Relaxed structures from a DFT study of these cases, among others:
- MoO2Cl2 adsorbed on a full inhibitor layer of CF3C2H4SH (bound by CF3C2H4SH → C3H4SF3* + ½ H2; 5.9 per nm²) on bare Mo(110)
- the reaction MoO2Cl2 → MoO2Cl* + Cl* at a full inhibitor layer of CF3C2H4SH (bound by CF3C2H4SH → C3H4SF3* + ½ H2; 5.9 per nm²) on bare Mo(110)
- the reaction MoO2Cl2 → MoO2Cl2* (between the inhibitors) at a full inhibitor layer of CF3C2H4SH (bound by CF3C2H4SH → C3H4SF3* + ½ H2; 5.9 per nm²) on bare Mo(110)
- the reaction [C3H4F3S]* + MoO2Cl2 → Cl* + [C3H4F3S]MoO2Cl at a full inhibitor layer of CF3C2H4SH (bound by CF3C2H4SH → C3H4SF3* + ½ H2; 5.9 per nm²) on bare Mo(110)
- the reaction MoO2Cl2 → MoOCl2* + O* at a full inhibitor layer of CF3C2H4SH (bound by CF3C2H4SH → C3H4SF3* + ½ H2; 5.9 per nm²) on bare Mo(110)
- MoO2Cl2 adsorbed on a full inhibitor layer of CF3C2H4SH (bound by CF3C2H4SH → C3H4SF3* + ½ H2; 5.9 per nm²), less one molecule per cell, on bare Mo(110)
- the reaction MoO2Cl2 → MoO2Cl* + Cl* at a full inhibitor layer of CF3C2H4SH (bound by CF3C2H4SH → C3H4SF3* + ½ H2; 5.9 per nm²), less one molecule per cell, on bare Mo(110)
- the reaction MoO2Cl2 → MoO2Cl2* (between the inhibitors) at a full inhibitor layer of CF3C2H4SH (bound by CF3C2H4SH → C3H4SF3* + ½ H2; 5.9 per nm²), less one molecule per cell, on bare Mo(110)

They can include metastable forms and reference structures, such as a clean host or a free molecule. Learned potentials proposed many of the starting structures, and made any amorphous part.

A slab (C24F24H32Mo88S8), relaxed in r2SCAN+rVV10 with the first 44 atoms held:
176
Lattice="12.9631 0 0 -6.1003 11.8623 0 0 0 27.5" pbc="T T F"
Mo 6.482 0 6
Mo 9.15 0.539 6
Mo 11.819 1.078 6
Mo 1.525 1.618 6
Mo 4.194 2.157 6
Mo 6.863 2.696 6
Mo 9.532 3.235 6
Mo -0.762 3.774 6
Mo 1.906 4.314 6
Mo 4.575 4.853 6
Mo 7.244 5.392 6
Mo -3.05 5.931 6
Mo -0.381 6.47 6
Mo 2.288 7.01 6
Mo 4.957 7.549 6
Mo 7.625 8.088 6
Mo -2.669 8.627 6
Mo 0 9.166 6
Mo 2.669 9.706 6
Mo 5.338 10.245 6
Mo -4.957 10.784 6
Mo -2.288 11.323 6
Mo 0 0 8.223
Mo 2.669 0.539 8.223
Mo 5.338 1.078 8.223
Mo 8.007 1.618 8.223
Mo 10.676 2.157 8.223
Mo 0.381 2.696 8.223
Mo 3.05 3.235 8.223
Mo 5.719 3.774 8.223
Mo 8.388 4.314 8.223
Mo -1.906 4.853 8.223
Mo 0.763 5.392 8.223
Mo 3.431 5.931 8.223
Mo 6.1 6.47 8.223
Mo 8.769 7.01 8.223
Mo -1.525 7.549 8.223
Mo 1.144 8.088 8.223
Mo 3.813 8.627 8.223
Mo 6.482 9.166 8.223
Mo -3.813 9.706 8.223
Mo -1.144 10.245 8.223
Mo 1.525 10.784 8.223
Mo 4.194 11.323 8.223
Mo 9.15 0.553 10.433
Mo 11.797 1.091 10.442
Mo 1.537 1.607 10.427
Mo 9.559 3.222 10.421
Mo -0.368 6.451 10.443
Mo 2.289 7.003 10.443
Mo 4.932 7.576 10.427
Mo -0.037 9.179 10.393
Mo -4.976 10.79 10.437
Mo 4.217 2.179 10.462
Mo 6.88 2.697 10.453
Mo -0.742 3.786 10.467
Mo 1.903 4.309 10.468
Mo 4.588 4.84 10.466
Mo 7.243 5.383 10.454
Mo 9.899 5.932 10.452
Mo 7.651 8.086 10.464
Mo -2.68 8.617 10.469
Mo 2.66 9.724 10.48
Mo 5.327 10.245 10.473
Mo -2.297 11.309 10.489
Mo 0.367 11.86 10.468
Mo 6.082 6.494 12.549
Mo 1.107 8.117 12.534
Mo 1.537 10.803 12.549
Mo 0.021 0.031 12.602
Mo 2.706 0.62 12.605
Mo 8.043 1.621 12.581
Mo 10.655 2.111 12.592
Mo 0.398 2.706 12.618
Mo 3.041 3.214 12.647
Mo 8.42 4.26 12.595
Mo -1.902 4.825 12.591
Mo 3.475 5.911 12.575
Mo -1.513 7.568 12.576
Mo 6.422 9.136 12.612
Mo 5.386 1.095 12.673
Mo 0.771 5.454 12.738
Mo 3.738 8.583 12.736
Mo -3.895 9.706 12.747
Mo -1.117 10.26 12.658
Mo 4.229 11.328 12.672
Mo 5.729 3.736 12.787
Mo 8.733 6.961 12.759
S 7.367 5.527 14.326
S -0.465 4.087 14.409
S 2.16 7.096 14.392
S -2.925 8.226 14.393
S -4.601 11.486 14.44
S 4.996 9.785 14.458
S 4.145 3.973 14.694
S -0.914 11.555 14.728
H 1.388 10.832 15.165
H 7.248 0.704 15.436
H 3.878 1.738 15.551
C 0.714 11.579 15.611
H 1.252 1.429 15.93
C 3.761 2.719 16.012
H 0.49 7.502 16.028
H 4.948 7.99 16
C 1.089 0.364 16.094
C 1.567 7.67 16.07
H 1.744 8.746 16.075
C 4.763 9.057 16.148
H 0.02 0.187 16.215
H 2.708 2.873 16.249
C -0.125 4.432 16.197
C 7.45 5.544 16.164
C -3.119 8.705 16.155
H -2.671 9.7 16.193
H 8.17 3.508 16.26
H 0.961 4.415 16.298
H -4.198 8.785 16.298
H 9.439 4.723 16.351
H -0.488 5.447 16.373
H 3.73 9.226 16.437
H 6.432 5.361 16.503
H 7.739 6.555 16.453
C 8.417 4.494 16.665
H 6.733 9.677 16.757
H 11.13 3.267 16.872
H -1.415 7.651 16.976
H -0.281 2.473 17.11
H 5.67 2.856 17.055
C -0.787 3.437 17.133
C 0.524 11.326 17.098
H -3.139 11.838 17.115
H 2.073 5.888 17.182
H -2.948 6.795 17.183
C 2.224 6.964 17.232
C -2.481 7.778 17.165
C 5.715 9.665 17.155
C 4.601 2.806 17.273
H 3.298 7.137 17.263
H 0.344 10.274 17.324
C -4.212 11.687 17.26
H -4.381 10.622 17.406
H 5.425 10.687 17.405
H 5.771 0.029 17.48
F 2.862 11.164 17.466
F 8.04 1.246 17.716
F 4.733 5.143 17.764
H 4.432 1.902 17.867
C 1.726 11.781 17.881
C 4.246 3.952 18.194
C 8.385 4.397 18.172
F 6.259 7.633 18.23
F 2.914 4.116 18.294
C 5.752 8.872 18.439
F 1.778 1.805 18.548
C 1.653 7.427 18.546
C -2.623 8.379 18.548
C 1.495 0.483 18.558
F 9.261 3.49 18.626
C -0.753 3.942 18.557
F 7.172 4.028 18.619
F 0.325 7.171 18.618
F -1.927 9.542 18.636
F -1.528 5.041 18.693
F 1.786 8.762 18.71
F 0.17 0.376 18.79
F 8.673 5.577 18.756
F -3.914 8.684 18.814
F 0.485 4.3 18.936
F 4.525 8.707 18.963
F 1.602 11.558 19.189
F -1.186 3.02 19.423
F 4.709 3.755 19.431
F 6.513 9.465 19.365
F -2.196 7.578 19.515
F 2.236 6.83 19.585
F -3.963 11.807 19.598

A slab (C24Cl2F24H32Mo89O2S8), relaxed in r2SCAN+rVV10 with the first 44 atoms held:
181
Lattice="12.9631 0 0 -6.1003 11.8623 0 0 0 30" pbc="T T F"
Mo 6.482 0 6
Mo 9.15 0.539 6
Mo 11.819 1.078 6
Mo 1.525 1.618 6
Mo 4.194 2.157 6
Mo 6.863 2.696 6
Mo 9.532 3.235 6
Mo -0.762 3.774 6
Mo 1.906 4.314 6
Mo 4.575 4.853 6
Mo 7.244 5.392 6
Mo -3.05 5.931 6
Mo -0.381 6.47 6
Mo 2.288 7.01 6
Mo 4.957 7.549 6
Mo 7.625 8.088 6
Mo -2.669 8.627 6
Mo 0 9.166 6
Mo 2.669 9.706 6
Mo 5.338 10.245 6
Mo -4.957 10.784 6
Mo -2.288 11.323 6
Mo 0 0 8.223
Mo 2.669 0.539 8.223
Mo 5.338 1.078 8.223
Mo 8.007 1.618 8.223
Mo 10.676 2.157 8.223
Mo 0.381 2.696 8.223
Mo 3.05 3.235 8.223
Mo 5.719 3.774 8.223
Mo 8.388 4.314 8.223
Mo -1.906 4.853 8.223
Mo 0.763 5.392 8.223
Mo 3.431 5.931 8.223
Mo 6.1 6.47 8.223
Mo 8.769 7.01 8.223
Mo -1.525 7.549 8.223
Mo 1.144 8.088 8.223
Mo 3.813 8.627 8.223
Mo 6.482 9.166 8.223
Mo -3.813 9.706 8.223
Mo -1.144 10.245 8.223
Mo 1.525 10.784 8.223
Mo 4.194 11.323 8.223
Mo 11.815 1.089 10.428
Mo 1.529 1.601 10.433
Mo 4.201 2.192 10.413
Mo 9.548 3.232 10.433
Mo -0.757 3.767 10.45
Mo 9.875 5.934 10.443
Mo -0.35 6.443 10.429
Mo 4.934 7.563 10.443
Mo -2.677 8.613 10.442
Mo 5.355 10.233 10.434
Mo -4.966 10.785 10.429
Mo 9.127 0.552 10.454
Mo 6.891 2.714 10.459
Mo 1.92 4.327 10.466
Mo 4.593 4.867 10.461
Mo 7.253 5.401 10.475
Mo 2.293 7.01 10.471
Mo 7.648 8.089 10.498
Mo -0.006 9.216 10.453
Mo 2.651 9.717 10.457
Mo -2.307 11.305 10.493
Mo 0.343 11.844 10.461
Mo 7.974 1.594 12.528
Mo 0.472 2.753 12.537
Mo -1.879 4.84 12.534
Mo -1.47 7.495 12.518
Mo 4.188 11.36 12.502
Mo 2.703 0.66 12.589
Mo 5.35 1.122 12.575
Mo 3.066 3.25 12.603
Mo 6.134 6.45 12.595
Mo 1.161 8.089 12.561
Mo 6.447 9.136 12.613
Mo -0.002 0.028 12.683
Mo 5.726 3.743 12.659
Mo 8.462 4.28 12.729
Mo 3.489 5.903 12.663
Mo 3.817 8.594 12.712
Mo -3.976 9.795 12.734
Mo -1.248 10.125 12.683
Mo 10.768 2.19 12.82
Mo 0.736 5.422 12.801
Mo 8.821 7.043 12.768
Mo 1.532 10.702 12.964
O 11.307 0.511 13.984
S -2.733 8.457 14.31
S -0.633 3.941 14.375
S 7.509 5.727 14.437
S -0.33 11.567 14.374
S 1.889 6.91 14.506
S -4.542 11.542 14.485
Cl 8.983 2.494 14.587
S 4.238 4.21 14.58
S 5.232 9.09 14.749
Mo 3.826 10.911 14.869
O 2.101 10.489 14.972
H 3.407 2.084 15.325
C 3.408 3.065 15.809
H 2.374 3.407 15.881
H 0.073 7.625 15.876
C 1.15 7.684 16.037
H 1.453 8.728 15.971
C 0.994 0.309 16.146
C 5.858 0.289 16.117
H 6.542 1.138 16.066
H 1.168 1.383 16.071
C -0.907 4.459 16.136
H -1.927 4.84 16.13
H 5.367 7.127 16.131
C -3.067 8.758 16.1
H -4.149 8.888 16.13
H 12.881 0.131 16.18
H 4.848 0.661 16.289
H -0.223 5.294 16.282
C 7.297 5.549 16.29
C 5.064 8.152 16.327
H -2.588 9.714 16.309
H 6.22 5.441 16.423
H 7.603 3.43 16.503
H 3.998 8.166 16.549
H 9.08 4.365 16.686
H 7.617 6.495 16.729
Cl 10.256 0.205 16.925
C 8.011 4.361 16.897
H -3.1 6.729 16.876
H 11.58 2.52 16.978
H -1.525 7.52 16.996
H 5.165 2.989 17.103
C -2.6 7.682 17.056
H -0.376 10.23 17.139
H 1.238 10.959 17.144
H 0.312 3.002 17.172
C 4.077 2.992 17.173
C -0.715 3.366 17.162
H 6.925 8.83 17.193
C 0.173 11.172 17.196
H 2.683 6.823 17.29
C 1.616 7.031 17.318
C -4.391 11.557 17.33
H -3.308 11.676 17.268
C 5.857 8.849 17.415
H -4.605 10.493 17.417
H 1.119 6.085 17.514
H 5.541 9.892 17.505
H 3.783 2.069 17.674
F 4.193 5.293 17.732
C 3.678 4.094 18.112
F 2.335 4.249 18.141
C 7.855 4.293 18.4
F 2.041 9.081 18.407
C -1.007 3.888 18.55
C 1.381 7.907 18.517
C -2.906 8.103 18.479
C 1.272 0.305 18.641
F -2.205 4.509 18.59
C -0.111 11.781 18.551
F 4.654 0.12 18.731
F 6.573 1.128 18.675
F 1.593 1.623 18.701
F 0.068 8.219 18.652
F 8.72 8.226 18.662
F -0.056 0.216 18.812
F 6.559 4.209 18.756
F 6.198 6.978 18.828
C 5.681 8.221 18.777
F -2.375 9.311 18.758
F 8.466 3.206 18.89
F -0.103 4.81 18.949
F 8.364 5.373 19.012
F 4.385 8.115 19.115
F 4.068 3.863 19.362
F -2.453 7.234 19.375
F -1.02 2.915 19.459
F 1.767 7.321 19.649
F 0.308 11.017 19.554
F 6.287 8.954 19.72
F -4.238 11.569 19.678

A slab (C21ClF21H28Mo88S7), relaxed in r2SCAN+rVV10 with the first 44 atoms held:
166
Lattice="12.9631 0 0 -6.1003 11.8623 0 0 0 30" pbc="T T F"
Mo 6.482 0 6
Mo 9.15 0.539 6
Mo 11.819 1.078 6
Mo 1.525 1.618 6
Mo 4.194 2.157 6
Mo 6.863 2.696 6
Mo 9.532 3.235 6
Mo -0.762 3.774 6
Mo 1.906 4.314 6
Mo 4.575 4.853 6
Mo 7.244 5.392 6
Mo -3.05 5.931 6
Mo -0.381 6.47 6
Mo 2.288 7.01 6
Mo 4.957 7.549 6
Mo 7.625 8.088 6
Mo -2.669 8.627 6
Mo 0 9.166 6
Mo 2.669 9.706 6
Mo 5.338 10.245 6
Mo -4.957 10.784 6
Mo -2.288 11.323 6
Mo 0 0 8.223
Mo 2.669 0.539 8.223
Mo 5.338 1.078 8.223
Mo 8.007 1.618 8.223
Mo 10.676 2.157 8.223
Mo 0.381 2.696 8.223
Mo 3.05 3.235 8.223
Mo 5.719 3.774 8.223
Mo 8.388 4.314 8.223
Mo -1.906 4.853 8.223
Mo 0.763 5.392 8.223
Mo 3.431 5.931 8.223
Mo 6.1 6.47 8.223
Mo 8.769 7.01 8.223
Mo -1.525 7.549 8.223
Mo 1.144 8.088 8.223
Mo 3.813 8.627 8.223
Mo 6.482 9.166 8.223
Mo -3.813 9.706 8.223
Mo -1.144 10.245 8.223
Mo 1.525 10.784 8.223
Mo 4.194 11.323 8.223
Mo 11.814 1.087 10.42
Mo 1.516 1.606 10.449
Mo 4.179 2.168 10.424
Mo -0.366 6.456 10.418
Mo 4.934 7.538 10.446
Mo 2.666 9.684 10.432
Mo 5.34 10.257 10.45
Mo -4.965 10.818 10.417
Mo 9.15 0.529 10.47
Mo 6.891 2.687 10.489
Mo 9.532 3.219 10.453
Mo -0.768 3.764 10.456
Mo 1.915 4.32 10.467
Mo 4.591 4.85 10.465
Mo 7.259 5.404 10.475
Mo 9.888 5.932 10.478
Mo 2.298 7.009 10.453
Mo 7.62 8.095 10.464
Mo -2.664 8.636 10.46
Mo -0.019 9.173 10.454
Mo -2.279 11.325 10.472
Mo 0.372 11.854 10.458
Mo -3.837 9.726 12.523
Mo 5.267 1.056 12.584
Mo 10.633 2.124 12.585
Mo 0.354 2.704 12.629
Mo 3.023 3.204 12.604
Mo 5.678 3.765 12.629
Mo -1.879 4.857 12.603
Mo 0.772 5.396 12.577
Mo 6.16 6.498 12.596
Mo -1.447 7.536 12.581
Mo 1.141 8.052 12.629
Mo 3.86 8.65 12.584
Mo 6.473 9.154 12.57
Mo 1.551 10.752 12.57
Mo 4.215 11.313 12.575
Mo 6.86 11.846 12.627
Mo 2.646 0.599 12.683
Mo 7.95 1.562 12.697
Mo 8.413 4.297 12.766
Mo 3.428 5.925 12.761
Mo 8.842 7.072 12.773
Mo -1.151 10.234 12.761
S -2.626 8.699 14.333
S 6.555 0.115 14.375
S 7.571 5.875 14.435
S 4.191 4.179 14.52
S -0.386 4.259 14.46
S 2.679 7.615 14.465
Cl 9.192 2.614 14.613
S -4.817 11.674 14.672
H 5.146 9.133 15.333
H 3.831 2.154 15.725
H 1.341 5.414 15.727
H -0.204 6.275 15.693
H -0.267 1.243 15.855
H 1.372 1.911 15.909
C 0.263 5.301 15.861
C 0.784 1.002 16.016
H 6.789 1.845 15.977
C 3.744 3.195 16.048
H 5.154 7.509 16.03
C 3.22 8.461 16.032
H 2.787 9.46 15.962
H -0.824 10.122 16.006
C 6.708 0.765 16.115
C 4.728 8.508 16.133
H 8.814 0.272 16.246
C -2.64 8.967 16.169
H 2.695 3.407 16.262
C 7.686 6.081 16.265
H -3.375 9.763 16.314
H 9.818 5.728 16.44
H 7.732 7.157 16.44
H 5.769 0.532 16.617
H 8.826 4.281 16.614
H -2.993 8.052 16.642
H 6.745 5.704 16.669
H -0.583 8.5 16.653
C -1.259 9.355 16.654
C 8.877 5.344 16.844
C 7.906 0.203 16.852
H 2.769 7.907 16.855
H 5.664 3.653 16.964
H 1.65 11.022 17.129
H -1.078 4.283 17.246
C -0.079 4.724 17.223
F 4.055 5.782 17.25
C 1.006 0.301 17.345
C 4.623 3.484 17.253
C 5.194 9.085 17.441
H -5.689 11.252 17.397
H 2.054 0.021 17.474
H 0.628 3.955 17.525
F 6.548 9.041 17.528
F 4.841 10.384 17.565
F 8.475 2.264 17.869
H 4.611 2.634 17.942
C 4.156 4.68 18.04
C 8.149 0.973 18.128
F -1.099 6.665 18.096
C -1.299 9.921 18.052
F -1.839 11.173 18.052
F 1.059 6.571 18.194
C 8.915 5.472 18.347
C -0.057 5.808 18.269
F -0.611 1.651 18.435
C 0.635 1.142 18.533
F 4.711 8.436 18.508
F 2.938 4.483 18.572
F -0.061 10.036 18.568
F 1.477 2.2 18.669
F 9.054 6.756 18.736
F 9.147 0.45 18.845
F 7.052 1.005 18.91
F 9.936 4.774 18.872
F 7.783 5.009 18.908
F -2.028 9.19 18.898
F 4.992 4.985 19.035
F -0.138 5.328 19.508
F 0.697 0.446 19.675
